Calculated properties

1. reaction Al(N(CH3)2)3Cl* → Al(N(CH3)2)3* + Cl* on Al/Cu-terminated θ-CuAl2(101): rev-vdW-DF2 (remark: this method missed its lab check; the surface itself rearranges) forward barrier E$_{a}$,fwd, referenced to the adsorbed reactant 0.82 eV
2. α-cristobalite SiO$_{2}$(101) at a hydroxyl coverage of 4.9 nm⁻² (one OH per silanol Si), reaction O-H* + SnCl4 → O-SnCl3* + HCl (first ligand exchange), A$_{cell}$ = 1.63 nm²: transition-state theory on HSE06-D3(BJ)//r2SCAN+rVV10 with a ωB97M-V cluster correction (remark: r2SCAN+rVV10 missed its lab check on barriers) base-10 logarithm of the forward reaction rate constant (s⁻¹) from the adsorbed complex at 300 °C 4.6, base-10 logarithm of the forward reaction rate constant (s⁻¹) from the adsorbed complex at 400 °C 5.7
3. one Cs adatom on defective free-standing monolayer 1T-PtSe$_{2}$ (one Pt vacancy), at the saddle point for penetration through the sheet: r2SCAN+rVV10 signed height from the midplane of the layer, positive above 0.47 Å, Bader partial charge of cesium 0.74 e, Hirshfeld atomic spin moment, Cs 0.03 μ_B, total magnetic moment 1 μ_B, shortest Cs–Se interatomic distance 3.15 Å, shortest Cs–Pt interatomic distance 3.56 Å
4. MoO$_{2}$Cl$_{2}$ adsorbed on OH/H$_{2}$O-terminated AlN(0001), 3 OH and 1 H$_{2}$O per 4 top Al atoms, intact molecule, surface coverage 1.00 nm^-2: HSE06-D3//r2SCAN+rVV10 (remark: not checked against measurements; the slab has an unscreened polarization field; the surface is metastable, as it has a lower form) adsorption energy (negative if bound) -1.08 eV
5. initially adsorbate-free p(2×2) asymmetric-dimer Si(100) slab with Cl added at an areal density of 10.2 nm⁻², one impact of a neutral 50 eV Ar atom, normal-incidence trajectory aimed 0.1 Å off the highest atom (Cl), 0.10 Å from Cl at height 1.0 Å above the top and 1.68 Å from top-level Si, slab at 0 K: r2SCAN molecular dynamics (remark: not checked against measurements; one trajectory, not a mean) energy along the normal that the reflected Ar lacks to escape 0.03 eV, lateral kinetic energy of the reflected Ar (as it comes clear) 0.13 eV, kinetic energy of the SiCl2 ejected from the front 0.57 eV, exit angle of the SiCl2 ejected from the front (from the normal) 22 degrees, rotational and vibrational kinetic energy of the SiCl2 ejected from the front (as it comes clear) 0.74 eV
6. amorphous phase of In-Ga-Zn-O with 10:1:1 cation stoichiometry, O atom (bonded to 2 In and 1 Ga; 2.87 Å from the defect) at interstitial H (charge -1; as H on metal; nearest metals In at 1.9 Å, In at 2.2 Å, Ga at 2.9 Å, Zn at 2.9 Å and In at 3.1 Å): HSE06 on r2SCAN geometries (remark: such values missed their lab check; a learned potential made the glass; usually not the lowest form at this charge) ¹⁷O quadrupole coupling C_Q (eQV_zz/h) 5.63 MHz
7. monoclinic hafnium dioxide (P2$_{1}$/c), complex formed by a F substitutional on O and a Lu substitutional on Hf, q = 0, 3-fold coordinated O site, host O–Hf bond lengths 2.04–2.14 Å: r2SCAN q$_{Bader}$(O) for one atom 2.2 Å from the defect center -1.37 e, O Bader charge averaged over 2 atoms located 2.3 Å from the center of the defect -1.31 e, q$_{Bader}$(O) for one atom 2.7 Å from the defect center -1.37 e, q$_{Bader}$(Hf) for one atom 2.8 Å from the defect center 2.66 e, q$_{Bader}$(O) for one atom 2.9 Å from the defect center -1.36 e, q$_{Bader}$(Hf) for one atom 3.1 Å from the defect center 2.66 e
8. θ-Al2O3 (C2/m), Hf on Al's site next to a vacancy of Al, in its lowest form at each charge: r2SCAN (remark: the supercell may bias an open shell's anisotropy; not checked against measurements) lowest principal value of the force dipole tensor at defect charge q = -1, Fermi level at the top of the valence band (positive when it dilates the crystal) -4.4 eV, middle eigenvalue of the elastic dipole tensor, charge state -1, E$_{F}$ at the valence band maximum (positive for lattice expansion) 13.0 eV, maximum principal elastic dipole, charge -1, E$_{F}$ − E$_{VBM}$ = 0 (positive for expansion) 18.8 eV
9. HfO$_{2}$/SiO$_{2}$ on a (001)-oriented silicon substrate, Si atom (bonded to 3 O at 1.61 to 1.70 Å and 1 Si at 2.38 Å; 1.1 Å from the defect's centre; 1.2 Å into the amorphous SiO2 from the SiO2/HfO2 interface nearest the channel's upper face) at an O vacancy (charge 0; 1.6 Å into the amorphous SiO2 from the SiO2/HfO2 interface nearest the channel's upper face) in a stack: HSE06 (remark: one small model of the interface) silicon partial atomic charge (IAO scheme, ground state) 1.29 e
10. amorphous indium-zinc oxide (1:1 In:Zn), O atom (bonded to 3 In; 3.32 Å from the defect) at an O vacancy (charge 0; the missing O was bonded to 4 In; nearest metals In at 1.4 Å, In at 2.0 Å, In at 2.4 Å, In at 2.5 Å and Zn at 3.3 Å): LAK on r2SCAN geometries (remark: such values missed their lab check; a learned potential made the glass) ¹⁷O quadrupole coupling C_Q (eQV_zz/h) 5.71 MHz
11. antipolar orthorhombic (Pbca) ZrO2 with Ba on 6.25% of the cation sites and Nb on 12.5% of the cation sites, stress-free, one quasi-random Zr26Nb4Ba2O64 cell: r2SCAN+rVV10 (remark: not checked against measurements) smallest pseudocubic lattice constant 5.060 Å, length of the middle pseudocubic axis 5.116 Å, maximum pseudocubic lattice parameter 5.291 Å
12. a Si dangling bond (backed by three C) near the interface of nitrided SiO2 on the polar faces of 4H-SiC, 0.7 Å into the 4H-SiC from interface 1, the Si face, (0001), of 4H-SiC against nitrided SiO2, total charge -1, reaction: Si-H → bare Si + H in a nearby bond: HISS (remark: one path at one site in one model; the same calculation in HSE06 missed its lab check) energy of the transition state relative to the neutral passivated site alone and an electron at the conduction edge of 4H-SiC 4.30 eV, energy of the final state relative to the neutral passivated site alone and an electron at the conduction edge of 4H-SiC 4.26 eV
13. Ta$_{2}$C (tantalum hemicarbide) (P-3m1), Cr diffusion via vacancies, substitutional on the Ta site, paired with V_Ta: r2SCAN (remark: this method missed its lab check) activation energy for diffusion with a frozen-in vacancy concentration 2.96 eV
14. the gas-phase oxidative addition Cu(hfac) + SiH2Cl2 → Cu(SiH2Cl)(hfac)Cl, hfac: hexafluoroacetylacetonate: transition-state theory with Eckart tunneling on ωB97M-V//ωB97X-D3(BJ) (remark: this method missed its lab check on rates; needs a change of spin, so may be far slower; may be far slower at low pressure; a path in another spin may be far faster) log10 of the high-pressure rate constant k$_{∞}$ (cm³ molecule⁻¹ s⁻¹) on the triplet potential energy surface at T = 100 °C -41.7, log10 of the high-pressure rate constant k$_{∞}$ (cm³ molecule⁻¹ s⁻¹) on the triplet potential energy surface at T = 200 °C -35.9, log10 of the high-pressure rate constant k$_{∞}$ (cm³ molecule⁻¹ s⁻¹) on the triplet potential energy surface at T = 300 °C -32.1, log10 of the high-pressure rate constant k$_{∞}$ (cm³ molecule⁻¹ s⁻¹) on the triplet potential energy surface at T = 400 °C -29.4
15. CH$_{3}$ coadsorbed with a pre-existing acetylacetonate adlayer (2.4 acac per nm²) on an Al/Ni-terminated NiAl(110) slab, 1.64 nm² cell, acac: acetylacetonate: r2SCAN+rVV10//rev-vdW-DF2 (remark: the same calculation in rev-vdW-DF2 missed its lab check on clean surfaces; the clean surface's cell may differ in width) adsorption energy penalty vs. the clean surface (positive = weaker binding) 0.07 eV
16. amorphous indium-gallium oxide (1:5 In:Ga), In atom (bonded to 4 O and 1 H; to 4 O without the defect; 2.02 Å from the defect) at interstitial H (charge -1; as H on metal; nearest metals Ga at 1.6 Å, In at 2.0 Å, In at 3.3 Å, Ga at 3.4 Å and Ga at 3.5 Å): r2SCAN (remark: not checked against measurements; a learned potential made the glass; usually not the lowest form at this charge; without the cell's charged background, about 0.2 eV higher per unit of positive charge; with the core hole its sign may differ) In 1s XPS binding energy shift (initial-state approximation) referenced to the mean of all In sites in the defect-free film 0.09 eV, initial-state In 1s core-level binding energy shift relative to the same atom in the defect-free structure -0.12 eV
17. wurtzite gallium(III) nitride, complex formed by a F substitutional on N and an In substitutional on Ga, charge state +2: r2SCAN Ga Bader charge averaged over 2 atoms located 3.8 Å from the center of the defect 1.62 e, N Bader charge averaged over 2 atoms located 4.0 Å from the center of the defect -1.60 e, Ga Bader charge averaged over 2 atoms located 4.1 Å from the center of the defect 1.61 e
18. amorphous phase of In-Ga-Zn-O with 3:1:2 cation stoichiometry, O atom (neighbours Zn at 1.95 Å (which has 4 O), Zn at 2.14 Å (4 O), In at 2.16 Å (5 O), In at 2.25 Å (5 O); 2.63 Å from the defect) at an O vacancy (charge 0; the missing O was bonded to 1 In and 3 Zn; nearest metals In at 1.7 Å, Zn at 2.0 Å, Zn at 2.3 Å, Zn at 2.5 Å and Zn at 3.4 Å), spectrum broadened by 1 eV, photon energies calibrated using the experimental ZnO peak: r2SCAN with a full core hole (remark: not checked against measurements; a learned potential made the glass; it may ionize in a larger cell) σ$_{peak}$ (O K-edge absorption, 1st of 3 peaks) 0.94 Mb, O K-edge absorption cross section at the 2nd of 3 peaks 0.76 Mb, O K-edge XANES peak cross-section (peak 3 of 3) 0.59 Mb
19. clean (110) face of TiO$_{2}$ in the rutile structure, surface Ti atom (bonded to 5 O, and to Cl of the adsorbate; 0.9 Å below the adsorbate-free surface's top heavy atom) beside reacted MoO2Cl2 (split into ClMoO2 (on O and Ti) and Cl (on Ti)), at a coverage of 0.87/nm²: PBEsol ΔSCF on r2SCAN+rVV10 geometries (remark: its lab check passed, but had no case like this; other products may be lower; less sure, as electrons probably drifted into a level that the hole pulls down; less sure for a transition metal in a compound) XPS chemical shift of Ti 2p3/2 from the substrate component 0.16 eV
20. amorphous phase of In-Ga-Zn-O with 4:1:1 cation stoichiometry, O atom (bonded to 4 In; 3.49 Å from the defect) at interstitial H (charge -1; as a hydroxyl; nearest metals Zn at 2.5 Å, In at 2.5 Å, In at 2.7 Å, In at 2.8 Å and In at 3.0 Å): r2SCAN (remark: not checked against measurements; a learned potential made the glass; metals trap two of the electrons, and in HSE06 such forms are almost never as stable as charge +1; includes a lasting rearrangement of the glass; without the cell's charged background, about 0.2 eV higher per unit of positive charge; with the core hole its sign may differ) O 1s XPS binding energy shift (initial-state approximation) referenced to the mean of all O sites in the defect-free film 0.20 eV, initial-state O 1s core-level binding energy shift relative to the same atom in the defect-free structure 0.18 eV
21. TiSi$_{2}$O$_{6}$ with an amorphous structure, one NH3 molecule, at one cell's bottleneck, in a ring of 3 Ti, 6 Si and 9 O atoms, centred 2.25 Å from the nearest atom of the undisturbed glass, closest contact H to O 1.79 Å: transition-state theory on r2SCAN+rVV10 (remark: not checked against measurements; a learned potential made the glass; bonds of the glass change; counted from a lower form of the glass; a lower path may be missing; uncertain by an order of magnitude or more; a real film may be far more permeable) decimal logarithm of the permeability P (mol m⁻¹ s⁻¹ Pa⁻¹) of that simulation cell in the dilute-gas limit at 200 °C -19.8, decimal logarithm of the permeability P (mol m⁻¹ s⁻¹ Pa⁻¹) of that simulation cell in the dilute-gas limit at 400 °C -18.4, decimal logarithm of the permeability P (mol m⁻¹ s⁻¹ Pa⁻¹) of that simulation cell in the dilute-gas limit at 900 °C -16.9
22. the reaction Al(CH3)2Cl* → Al(CH3)2* + Cl* on Al-terminated Al3Ta(110) precovered with 7.2 Br per nm², 1.4 nm² cell: r2SCAN+rVV10//rev-vdW-DF2 (remark: the same calculation in rev-vdW-DF2 missed its lab check on clean surfaces' barriers; the layer has a lower arrangement that the search missed; the surface itself rearranges; counts from the reactant's rearranged layer; may include a further rebuilding of the surface; the clean surface was searched harder than the layer; it binds differently on the clean surface; the clean surface's value is doubtful) transition-state destabilization relative to the clean surface, both energies referenced to the gas (positive = less stable) 1.13 eV
23. F-covered monoclinic HfO$_{2}$(-111), 18.3 F atoms/nm², reaction Hf(OiPr)2* + 2 F* → Hf vacancy + HfF2(OiPr)2(g) at a top Hf atom (originally bonded to 6 F; already out on the surface, 6.3 Å from its lattice site), after surface restructuring, in a cell of 1.31 nm²: r2SCAN+rVV10 (remark: not checked against measurements; includes a rearrangement of the surface; the surface has many rebuilt forms, and lower ones may exist; the surface is metastable, as it has a lower form) etch product desorption energy 3.42 eV
24. MoSi2 (I4/mmm), cleavage through a sheet of P on Si sites in the (001) plane, C11b structure, 2.44 P per nm² or 1 per 4 primitive cells of the plane, neutral cell, cut between atomic planes 1.33 Å apart, with Si outermost on both sides: r2SCAN normal traction T$_{n}$ at rigid opening δ = 0.25 Å 26.7 GPa, normal traction T$_{n}$ at rigid opening δ = 0.45 Å 33.3 GPa, normal traction T$_{n}$ at rigid opening δ = 0.56 Å 34.1 GPa, normal traction T$_{n}$ at rigid opening δ = 0.65 Å 33.7 GPa, normal traction T$_{n}$ at rigid opening δ = 0.9 Å 29.3 GPa, normal traction T$_{n}$ at rigid opening δ = 1.4 Å 15.9 GPa